HSEsol predicts that a sheet of CrCl3 has an ionization potential of 8.37 eV.
DFT (r2SCAN) gives the (11-20) face of Mg4ZnSe5 (No. 160) (thickness t = 8.3 Å) an ionization potential of 6.33 eV.
hybrid DFT (HSE06) predicts that a thin film exposing the (110) face of TaOsSb (≈13-Å-thick layer, indices in the ordered crystal's lattice basis) has an ionization potential of 4.39 eV.
r2SCAN+D4 gives the (100) surface of HgZnSe2 (Pna21) (14.3 Å film) an ionization potential of 5.72 eV.
BLYP gives the (11-20) face of MgBe2P2 (No. 164) (thickness t = 7.3 Å) an ionization potential of 4.74 eV.
hybrid DFT (HSE06) predicts that the (001) face of baryte (barium sulfate) (thickness t = 10.7 Å) has an ionization potential of 7.77 eV.
DFT (PBEsol) gives the (11-20) surface of NaCd4P3 (R-3m) (4.3 Å film) an ionization potential of 3.61 eV.
DFT-LDA gives the (001) face of Na4SnSe4 (No. 114) (thickness t = 10.9 Å) an ionization potential of 5.64 eV.
DFT (PBEsol) predicts that the (100) face of Hg2SeTe (No. 115) (thickness t = 15.7 Å) has an ionization potential of 4.93 eV.
HISS predicts that the (010) surface of Cs2AgCl7 (I4/mmm) (11.3 Å film) has an ionization potential of 8.06 eV.
r2SCAN+rVV10 gives the (100) surface of TaNO (I41md) (7.8 Å film) an ionization potential of 6.56 eV.
HISS predicts that the (010) face of OsBiSe (No. 14) (thickness t = 16.0 Å) has an ionization potential of 4.82 eV.
DFT-LDA gives the (010) surface of Sr5CaO6 (C2/m) (5.4 Å film) an ionization potential of 3.10 eV.
HISS gives the (100) face of famatinite-type InGa3N4 (thickness t = 4.6 Å) an ionization potential of 5.66 eV.
HISS+SOC predicts that the (010) surface of Li2Ba2ZrS5 (C2/m) (4.0 Å film) has an ionization potential of 6.30 eV.
LAK gives the (100) surface of MgCd2SSe2 (Imm2) (12.6 Å film) an ionization potential of 6.34 eV.
hybrid DFT (HSE06) gives the (100) face of RaAgPoF (No. 129) (thickness t = 9.4 Å) an ionization potential of 3.94 eV.
DFT (r2SCAN) predicts that the (11-20) face of AgAuAl2O4 (No. 187) (thickness t = 7.2 Å) has an ionization potential of 4.46 eV.
hybrid DFT (HSE06) gives the (110) face of fluorite-type mercuric fluoride (thickness t = 21.5 Å) an ionization potential of 8.44 eV.
optPBE-vdW predicts that a substitutional sulfur impurity at the oxygen site (SO) (3-fold site) in a sheet of MnTeMoO6 (1 out of 24) (remark: not the ground state; doubtful) has an ionization potential of 5.76 eV.
mTASK gives a 2D sheet of AsS2 (No. 5) (layer count 1) an ionization potential of 5.92 eV.
DFT (r2SCAN) gives a thin film exposing the (010) face of SrYAuSe3 (≈8-Å-thick layer, indices in the ordered crystal's lattice basis) an ionization potential of 5.76 eV.
DFT (r2SCAN) predicts that the (010) face of AuAlS2 (No. 13) (thickness t = 10.6 Å) has an ionization potential of 5.49 eV.
r2SCAN+D3(BJ)-ATM predicts that a sheet of MoSSe has an ionization potential of 5.83 eV.
MGGAC gives the (100) surface of LiCdPSe4 (I-4) (6.2 Å film) an ionization potential of 6.60 eV.
DFT (r2SCAN) gives the (100) surface of In3GaAlSb5 (Imm2) (9.0 Å film) an ionization potential of 4.79 eV.
DFT-LDA predicts that a 2D sheet of Sb2SSeTe has an ionization potential of 5.28 eV.
PBE0@PBE gives a 2D sheet of matlockite-type bismuth oxychloride (layer count 1) an ionization potential of 8.50 eV.
r2SCAN+D3(BJ) gives the (10-11) face of calcium nitride (No. 164) (thickness t = 14.8 Å) an ionization potential of 2.50 eV.
DFT (r2SCAN) predicts that the (11-20) face of InAlPSb (No. 156) (thickness t = 4.2 Å) has an ionization potential of 5.58 eV.
hybrid DFT (HSE06) gives the (010) face of RbBr2Cl (No. 8) (thickness t = 10.2 Å) an ionization potential of 7.11 eV.
optPBE-vdW gives the (100) face of Mg2Zn3S4Se (No. 119) (thickness t = 7.8 Å) an ionization potential of 6.15 eV.